DFT results

HSE06 run on zinc-blende SiGe (space group F-43m), Fe on Si's site, an ordered alloy, charge 0, spin 2, about C3v symmetry, nucleus: Ge with 4 Si at 2.39 to 2.40 Å, 6.06 Å from the atom with the most spin, mean of 6 alike (remark: the isotropic part lacks core polarization) finished: smallest-magnitude principal value of the ⁷³Ge hyperfine tensor = -1.09 MHz, intermediate-magnitude principal value of the ⁷³Ge hyperfine tensor = -1.15 MHz, germanium-73 hyperfine interaction along the principal axis of strongest coupling = -1.84 MHz
HSE06 run on wurtzite aluminium nitride (space group No. 186), S–Ge complex (S_N–Ge_Al), charge +1, spin 1/2, about Cs symmetry, nucleus: Ge with 3 N at 1.90 to 1.91 Å and 1 S at 2.34 Å, part of the defect and with the most spin (remark: this charge is never the stable one; the isotropic part lacks core polarization) finished: smallest-magnitude principal value of the ⁷³Ge hyperfine tensor = -293 MHz, intermediate-magnitude principal value of the ⁷³Ge hyperfine tensor = -293 MHz, germanium-73 hyperfine interaction along the principal axis of strongest coupling = -345 MHz